DFT results

Crystal & System & Functional & Remark & Result \\
\hline
a parallel bilayer of H-MoTe2 in AbA BcB stacking & sites lettered from the bottom, anions in capitals, doped by two symmetric gates, carriers at 300 K, atoms held fixed, steps are vacuum above minus below, each extrapolated to the plane midway between the outermost atoms & rev-vdW-DF2 & the same calculation in r2SCAN+rVV10 missed its lab check & Δφ (3×10¹³ electrons/cm²) -28.5 mV \\
SiO2 on Si(111) & Si atom (bonded to 3 O at 1.60 to 1.64 Å and 1 Si at 2.38 Å; 1.3 Å from the defect's centre; 2.2 Å into the amorphous SiO2 from the interface) at an O vacancy (charge 0; 2.2 Å into the amorphous SiO2 from the interface) in a stack & r2SCAN ΔSCF on HSE06 geometries & atoms' shifts narrowly missed their lab check; one small model of the interface; the frozen core made Si's shifts 12% too large in test molecules & Si 2p chemical shift relative to the same atom in the absence of the defect -0.70 eV \\